amorphous In-Ga oxide (In:Ga = 1:5), O atom (neighbours Ga at 1.85 Å (which has 4 O), Ga at 1.93 Å (5 O), Ga at 1.99 Å (5 O); 1.76 Å from the defect) at an O vacancy (charge +1; the missing O was bonded to 3 Ga; nearest metals Ga at 1.5 Å, Ga at 2.4 Å, Ga at 2.7 Å, Ga at 2.8 Å and Ga at 3.1 Å) by HSE06 on r2SCAN geometries (remark: not checked against measurements; a learned potential made the glass; it may ionize in a larger cell; this form is never the stable one in HSE06) -> Fermi contact coupling A_iso of ¹⁷O -62.5 MHz, ¹⁷O hyperfine principal value (smallest in magnitude) -56.5 MHz, principal value of A(¹⁷O) with the second-largest magnitude -56.6 MHz, largest-magnitude principal value of the ¹⁷O hyperfine tensor -74.4 MHz
amorphous indium zinc oxide with an atomic In:Zn ratio of 1:1, O atom (neighbours Zn at 1.91 Å (which has 3 O), Zn at 1.95 Å (4 O), In at 2.12 Å (6 O); 2.74 Å from the defect) at interstitial H (charge 0; as H on metal; nearest metals Zn at 1.6 Å, Zn at 1.9 Å, In at 2.4 Å, Zn at 3.1 Å and Zn at 3.2 Å) by LAK on r2SCAN geometries (remark: a learned potential made the glass; the structure isn't a minimum in HSE06; this form is never the stable one in HSE06) -> Fermi contact coupling A_iso of ¹⁷O -25.1 MHz, ¹⁷O hyperfine principal value (smallest in magnitude) -5.6 MHz, principal value of A(¹⁷O) with the second-largest magnitude -6.1 MHz, largest-magnitude principal value of the ¹⁷O hyperfine tensor -63.7 MHz
amorphous In-Ga-Zn oxide (In:Ga:Zn = 1:3:6), O atom (neighbours Ga at 1.84 Å (which has 3 O), Ga at 1.85 Å (4 O), Zn at 1.96 Å (4 O); 3.06 Å from the defect) at an O vacancy (charge +1; the missing O was bonded to 2 Ga and 2 Zn; nearest metals Ga at 1.9 Å, Zn at 2.4 Å, Zn at 2.4 Å, Ga at 2.7 Å and Ga at 3.5 Å) by LAK on r2SCAN geometries (remark: not checked against measurements; a learned potential made the glass; this form is never the stable one in HSE06) -> Fermi contact coupling A_iso of ¹⁷O -42.3 MHz, ¹⁷O hyperfine principal value (smallest in magnitude) -28.8 MHz, principal value of A(¹⁷O) with the second-largest magnitude -28.9 MHz, largest-magnitude principal value of the ¹⁷O hyperfine tensor -69.4 MHz
a-In–Ga–Zn–O with cation ratio In:Ga:Zn = 2:1:2, O atom (neighbours Ga at 2.00 Å (which has 5 O), Zn at 2.15 Å (5 O), In at 2.16 Å (4 O), In at 2.44 Å (6 O); 3.36 Å from the defect) at an O vacancy (charge +1; the missing O was bonded to 3 In and 1 Zn; nearest metals In at 2.0 Å, Zn at 2.1 Å, In at 2.2 Å, In at 2.6 Å and Zn at 3.6 Å) by HSE06 on r2SCAN geometries (remark: not checked against measurements; a learned potential made the glass; this form is never the stable one in HSE06) -> Fermi contact coupling A_iso of ¹⁷O -31.7 MHz, ¹⁷O hyperfine principal value (smallest in magnitude) -23.0 MHz, principal value of A(¹⁷O) with the second-largest magnitude -23.2 MHz, largest-magnitude principal value of the ¹⁷O hyperfine tensor -49.0 MHz
InGaZnO4 (amorphous, low density, 5.53 g/cm³), O atom (neighbours Ga at 1.88 Å (which has 3 O), Ga at 1.89 Å (4 O), In at 2.20 Å (5 O); 2.45 Å from the defect) at an O vacancy (charge +1; the missing O was bonded to 2 In and 2 Ga; nearest metals Ga at 1.9 Å, In at 2.1 Å, Ga at 2.5 Å, In at 2.6 Å and Ga at 3.4 Å) by LAK on r2SCAN geometries (remark: not checked against measurements; a learned potential made the glass; this form is never the stable one in HSE06) -> Fermi contact coupling A_iso of ¹⁷O -48.1 MHz, ¹⁷O hyperfine principal value (smallest in magnitude) -38.4 MHz, principal value of A(¹⁷O) with the second-largest magnitude -38.6 MHz, largest-magnitude principal value of the ¹⁷O hyperfine tensor -67.3 MHz
a-In–Ga–Zn–O with cation ratio In:Ga:Zn = 2:1:1, O atom (neighbours In at 2.05 Å (which has 5 O), In at 2.06 Å (5 O), In at 2.17 Å (6 O); 2.97 Å from the defect) at an O vacancy (charge +1; the missing O was bonded to 3 In and 1 Ga; nearest metals In at 1.9 Å, Ga at 2.2 Å, In at 2.7 Å, In at 3.4 Å and In at 3.6 Å) by HSE06 on r2SCAN geometries (remark: not checked against measurements; a learned potential made the glass; this form is never the stable one in HSE06) -> Fermi contact coupling A_iso of ¹⁷O -64.5 MHz, ¹⁷O hyperfine principal value (smallest in magnitude) -52.6 MHz, principal value of A(¹⁷O) with the second-largest magnitude -53.0 MHz, largest-magnitude principal value of the ¹⁷O hyperfine tensor -87.7 MHz
a-In–Ga–Zn–O with cation ratio In:Ga:Zn = 1:1:4, O atom (neighbours Ga at 1.83 Å (which has 3 O), Zn at 1.94 Å (4 O), Zn at 1.99 Å (4 O), In at 2.53 Å (5 O); 2.96 Å from the defect) at an O vacancy (charge +1; the missing O was bonded to 1 Ga and 2 Zn; nearest metals Ga at 1.7 Å, Zn at 1.9 Å, Zn at 2.8 Å, Ga at 3.3 Å and Zn at 3.4 Å) by HSE06 on r2SCAN geometries (remark: not checked against measurements; a learned potential made the glass; this form is never the stable one in HSE06) -> Fermi contact coupling A_iso of ¹⁷O -27.5 MHz, ¹⁷O hyperfine principal value (smallest in magnitude) -15.1 MHz, principal value of A(¹⁷O) with the second-largest magnitude -15.5 MHz, largest-magnitude principal value of the ¹⁷O hyperfine tensor -51.9 MHz
amorphous gallium zinc oxide with an atomic Ga:Zn ratio of 1:1, O atom (neighbours Ga at 1.85 Å (which has 3 O), Ga at 1.89 Å (4 O), Zn at 1.93 Å (4 O); 3.13 Å from the defect) at an O vacancy (charge +1; the missing O was bonded to 2 Ga and 1 Zn; nearest metals Ga at 1.9 Å, Ga at 1.9 Å, Ga at 3.5 Å, Ga at 3.6 Å and Zn at 3.6 Å) by LAK on r2SCAN geometries (remark: not checked against measurements; a learned potential made the glass; the structure isn't a minimum in HSE06; this form is never the stable one in HSE06) -> Fermi contact coupling A_iso of ¹⁷O -43.1 MHz, ¹⁷O hyperfine principal value (smallest in magnitude) -31.4 MHz, principal value of A(¹⁷O) with the second-largest magnitude -31.9 MHz, largest-magnitude principal value of the ¹⁷O hyperfine tensor -66.0 MHz
amorphous indium zinc oxide with an atomic In:Zn ratio of 5:1, O atom (neighbours Zn at 1.94 Å (which has 4 O), Zn at 2.14 Å (5 O), In at 2.16 Å (6 O), In at 2.17 Å (4 O); 3.04 Å from the defect) at an O vacancy (charge +1; the missing O was bonded to 4 In; nearest metals In at 1.9 Å, In at 2.1 Å, In at 2.4 Å, In at 2.9 Å and In at 3.7 Å) by LAK on r2SCAN geometries (remark: not checked against measurements; a learned potential made the glass; it may ionize in a larger cell; this form is never the stable one in HSE06) -> Fermi contact coupling A_iso of ¹⁷O -47.2 MHz, ¹⁷O hyperfine principal value (smallest in magnitude) -36.8 MHz, principal value of A(¹⁷O) with the second-largest magnitude -36.9 MHz, largest-magnitude principal value of the ¹⁷O hyperfine tensor -67.8 MHz
a-In–Ga–Zn–O with cation ratio In:Ga:Zn = 2:3:1, O atom (neighbours Ga at 1.87 Å (which has 3 O), Ga at 1.89 Å (4 O), Ga at 1.91 Å (4 O); 3.02 Å from the defect) at an O vacancy (charge +1; the missing O was bonded to 1 In and 2 Ga; nearest metals Ga at 1.7 Å, In at 2.1 Å, Ga at 2.6 Å, Ga at 2.6 Å and Ga at 3.4 Å) by HSE06 on r2SCAN geometries (remark: not checked against measurements; a learned potential made the glass; this form is never the stable one in HSE06) -> Fermi contact coupling A_iso of ¹⁷O -61.4 MHz, ¹⁷O hyperfine principal value (smallest in magnitude) -54.6 MHz, principal value of A(¹⁷O) with the second-largest magnitude -55.2 MHz, largest-magnitude principal value of the ¹⁷O hyperfine tensor -74.6 MHz
amorphous In-Ga-Zn oxide (In:Ga:Zn = 1:1:2), O atom (neighbours Zn at 1.99 Å (which has 4 O), Ga at 2.00 Å (4 O), Zn at 2.09 Å (4 O), In at 2.17 Å (4 O); 2.26 Å from the defect) at an O vacancy (charge +1; the missing O was bonded to 2 In and 1 Ga; nearest metals Ga at 1.8 Å, In at 2.2 Å, In at 2.2 Å, Ga at 3.3 Å and Ga at 3.5 Å) by LAK on r2SCAN geometries (remark: not checked against measurements; a learned potential made the glass; it may ionize in a larger cell; this form is never the stable one in HSE06) -> Fermi contact coupling A_iso of ¹⁷O -87.0 MHz, ¹⁷O hyperfine principal value (smallest in magnitude) -77.0 MHz, principal value of A(¹⁷O) with the second-largest magnitude -78.0 MHz, largest-magnitude principal value of the ¹⁷O hyperfine tensor -107 MHz
a-In–Ga–Zn–O with cation ratio In:Ga:Zn = 3:1:2, O atom (neighbours Zn at 1.96 Å (which has 5 O), In at 2.19 Å (5 O), In at 2.22 Å (6 O), In at 2.41 Å (5 O); 2.69 Å from the defect) at interstitial H (charge 0; as H on metal; nearest metals In at 2.4 Å, Zn at 2.7 Å, Zn at 2.8 Å, Zn at 3.0 Å and In at 3.1 Å) by LAK on r2SCAN geometries (remark: a learned potential made the glass; the structure isn't a minimum in HSE06; this form is never the stable one in HSE06) -> Fermi contact coupling A_iso of ¹⁷O -10.8 MHz, ¹⁷O hyperfine principal value (smallest in magnitude) -1.4 MHz, principal value of A(¹⁷O) with the second-largest magnitude -1.8 MHz, largest-magnitude principal value of the ¹⁷O hyperfine tensor -29.2 MHz
a-In–Ga–Zn–O with cation ratio In:Ga:Zn = 1:3:2, O atom (neighbours Ga at 1.86 Å (which has 3 O), Ga at 1.88 Å (4 O), In at 2.23 Å (5 O); 3.09 Å from the defect) at an O vacancy (charge +1; the missing O was bonded to 1 In, 1 Ga and 1 Zn; nearest metals Ga at 1.7 Å, Zn at 2.0 Å, In at 2.5 Å, Ga at 3.1 Å and In at 3.4 Å) by LAK on r2SCAN geometries (remark: not checked against measurements; a learned potential made the glass; this form is never the stable one in HSE06) -> Fermi contact coupling A_iso of ¹⁷O -53.1 MHz, ¹⁷O hyperfine principal value (smallest in magnitude) -38.9 MHz, principal value of A(¹⁷O) with the second-largest magnitude -39.4 MHz, largest-magnitude principal value of the ¹⁷O hyperfine tensor -81.0 MHz
amorphous gallium zinc oxide with an atomic Ga:Zn ratio of 1:5, O atom (neighbours Ga at 1.87 Å (which has 3 O), Zn at 1.92 Å (4 O), Zn at 2.06 Å (4 O), Zn at 2.19 Å (4 O); 2.81 Å from the defect) at an O vacancy (charge +1; the missing O was bonded to 2 Ga and 1 Zn; nearest metals Ga at 1.6 Å, Zn at 2.0 Å, Ga at 2.9 Å, Zn at 3.0 Å and Ga at 3.4 Å) by HSE06 on r2SCAN geometries (remark: not checked against measurements; a learned potential made the glass; this form is never the stable one in HSE06) -> Fermi contact coupling A_iso of ¹⁷O -60.8 MHz, ¹⁷O hyperfine principal value (smallest in magnitude) -47.3 MHz, principal value of A(¹⁷O) with the second-largest magnitude -47.8 MHz, largest-magnitude principal value of the ¹⁷O hyperfine tensor -87.3 MHz
amorphous gallium zinc oxide with an atomic Ga:Zn ratio of 5:1, O atom (neighbours Ga at 1.85 Å (which has 5 O), Ga at 1.87 Å (2 O), Ga at 1.96 Å (6 O); 2.94 Å from the defect) at an O vacancy holding one H (charge 0; as H on metal; the missing O was bonded to 3 Ga; nearest metals Ga at 1.6 Å, Ga at 1.8 Å, Ga at 2.3 Å, Ga at 3.4 Å and Ga at 3.5 Å) by DFT (r2SCAN) (remark: not checked against measurements; a learned potential made the glass; this form is never the stable one in HSE06) -> Fermi contact coupling A_iso of ¹⁷O -54.7 MHz, ¹⁷O hyperfine principal value (smallest in magnitude) -44.9 MHz, principal value of A(¹⁷O) with the second-largest magnitude -45.5 MHz, largest-magnitude principal value of the ¹⁷O hyperfine tensor -73.7 MHz
a-In–Ga–Zn–O with cation ratio In:Ga:Zn = 2:1:3, O atom (neighbours Zn at 1.91 Å (which has 5 O), Zn at 2.01 Å (4 O), Zn at 2.04 Å (5 O), Zn at 2.09 Å (4 O); 2.38 Å from the defect) at interstitial H (charge 0; as H on metal; nearest metals Zn at 1.8 Å, Zn at 1.9 Å, Zn at 2.6 Å, Ga at 2.6 Å and Zn at 3.0 Å) by LAK on r2SCAN geometries (remark: a learned potential made the glass; the structure isn't a minimum in HSE06; this form is never the stable one in HSE06) -> Fermi contact coupling A_iso of ¹⁷O -59.7 MHz, ¹⁷O hyperfine principal value (smallest in magnitude) -42.6 MHz, principal value of A(¹⁷O) with the second-largest magnitude -42.7 MHz, largest-magnitude principal value of the ¹⁷O hyperfine tensor -94.0 MHz
amorphous In-Ga oxide (In:Ga = 2:1), O atom (neighbours Ga at 1.86 Å (which has 5 O), Ga at 1.89 Å (6 O), In at 2.12 Å (5 O); 3.18 Å from the defect) at an O vacancy (charge +1; the missing O was bonded to 1 In and 2 Ga; nearest metals Ga at 2.0 Å, In at 2.1 Å, Ga at 2.6 Å, Ga at 2.9 Å and In at 3.6 Å) by DFT (r2SCAN) (remark: not checked against measurements; a learned potential made the glass; the structure isn't a minimum in HSE06; it may ionize in a larger cell; this form is never the stable one in HSE06) -> Fermi contact coupling A_iso of ¹⁷O -60.4 MHz, ¹⁷O hyperfine principal value (smallest in magnitude) -52.3 MHz, principal value of A(¹⁷O) with the second-largest magnitude -52.5 MHz, largest-magnitude principal value of the ¹⁷O hyperfine tensor -76.4 MHz
amorphous In-Zn oxide (In:Zn = 2:1), O atom (neighbours In at 2.08 Å (which has 3 O), In at 2.12 Å (5 O), In at 2.29 Å (6 O); 2.53 Å from the defect) at an O vacancy (charge +1; the missing O was bonded to 4 In; nearest metals In at 1.7 Å, In at 2.4 Å, In at 2.5 Å, In at 2.8 Å and Zn at 3.6 Å) by DFT (r2SCAN) (remark: not checked against measurements; a learned potential made the glass; it may ionize in a larger cell; this form is never the stable one in HSE06) -> Fermi contact coupling A_iso of ¹⁷O -29.5 MHz, ¹⁷O hyperfine principal value (smallest in magnitude) -17.5 MHz, principal value of A(¹⁷O) with the second-largest magnitude -17.9 MHz, largest-magnitude principal value of the ¹⁷O hyperfine tensor -53.3 MHz
amorphous indium zinc oxide with an atomic In:Zn ratio of 1:5, O atom (neighbours Zn at 1.87 Å (which has 3 O), Zn at 1.93 Å (3 O), Zn at 2.00 Å (4 O); 3.11 Å from the defect) at an O vacancy (charge +1; the missing O was bonded to 4 Zn; nearest metals Zn at 1.9 Å, Zn at 1.9 Å, Zn at 2.0 Å, Zn at 2.1 Å and Zn at 3.5 Å) by DFT (r2SCAN) (remark: not checked against measurements; a learned potential made the glass; it may ionize in a larger cell; this form is never the stable one in HSE06) -> Fermi contact coupling A_iso of ¹⁷O -58.0 MHz, ¹⁷O hyperfine principal value (smallest in magnitude) -47.7 MHz, principal value of A(¹⁷O) with the second-largest magnitude -48.0 MHz, largest-magnitude principal value of the ¹⁷O hyperfine tensor -78.3 MHz
amorphous In-Ga-Zn oxide (In:Ga:Zn = 4:1:1), O atom (neighbours In at 2.15 Å (which has 5 O), In at 2.18 Å (5 O), Zn at 2.20 Å (5 O), In at 2.34 Å (6 O); 6.32 Å from the defect) at an O vacancy holding one H (charge 0; as H on metal; the missing O was bonded to 3 In and 1 Zn; nearest metals Zn at 1.6 Å, In at 2.1 Å, In at 2.2 Å, In at 3.6 Å and In at 3.6 Å) by DFT (r2SCAN) (remark: not checked against measurements; a learned potential made the glass; this form is never the stable one in HSE06) -> Fermi contact coupling A_iso of ¹⁷O -50.6 MHz, ¹⁷O hyperfine principal value (smallest in magnitude) -33.7 MHz, principal value of A(¹⁷O) with the second-largest magnitude -34.1 MHz, largest-magnitude principal value of the ¹⁷O hyperfine tensor -84.1 MHz
a-In–Ga–Zn–O with cation ratio In:Ga:Zn = 3:2:1, O atom (neighbours Ga at 1.85 Å (which has 4 O), Zn at 1.96 Å (4 O), In at 2.07 Å (4 O); 3.66 Å from the defect) at an O vacancy holding one H (charge 0; as H on metal; the missing O was bonded to 3 In; nearest metals In at 2.0 Å, In at 2.3 Å, In at 2.5 Å, In at 3.0 Å and In at 3.5 Å) by LAK on r2SCAN geometries (remark: not checked against measurements; a learned potential made the glass; it may ionize in a larger cell; this form is never the stable one in HSE06) -> Fermi contact coupling A_iso of ¹⁷O -69.2 MHz, ¹⁷O hyperfine principal value (smallest in magnitude) -56.7 MHz, principal value of A(¹⁷O) with the second-largest magnitude -57.3 MHz, largest-magnitude principal value of the ¹⁷O hyperfine tensor -93.5 MHz
a-In–Ga–Zn–O with cation ratio In:Ga:Zn = 5:1:6, O atom (neighbours Zn at 1.93 Å (which has 3 O), Zn at 2.00 Å (4 O), Zn at 2.01 Å (4 O), Zn at 2.01 Å (4 O); 2.21 Å from the defect) at an O vacancy (charge +1; the missing O was bonded to 1 In and 3 Zn; nearest metals In at 1.6 Å, Zn at 2.0 Å, Zn at 2.2 Å, Zn at 2.6 Å and Zn at 3.0 Å) by DFT (r2SCAN) (remark: not checked against measurements; a learned potential made the glass; this form is never the stable one in HSE06) -> Fermi contact coupling A_iso of ¹⁷O -59.4 MHz, ¹⁷O hyperfine principal value (smallest in magnitude) -48.8 MHz, principal value of A(¹⁷O) with the second-largest magnitude -49.0 MHz, largest-magnitude principal value of the ¹⁷O hyperfine tensor -80.4 MHz
a-In–Ga–Zn–O with cation ratio In:Ga:Zn = 3:1:1, O atom (neighbours Ga at 1.88 Å (which has 4 O), In at 2.15 Å (3 O), In at 2.24 Å (5 O), In at 2.52 Å (6 O); 3.09 Å from the defect) at an O vacancy (charge +1; the missing O was bonded to 2 In and 1 Zn; nearest metals In at 1.5 Å, In at 2.5 Å, Zn at 2.7 Å, Ga at 3.2 Å and In at 3.5 Å) by LAK on r2SCAN geometries (remark: not checked against measurements; a learned potential made the glass; this form is never the stable one in HSE06) -> Fermi contact coupling A_iso of ¹⁷O -47.6 MHz, ¹⁷O hyperfine principal value (smallest in magnitude) -36.8 MHz, principal value of A(¹⁷O) with the second-largest magnitude -37.0 MHz, largest-magnitude principal value of the ¹⁷O hyperfine tensor -69.1 MHz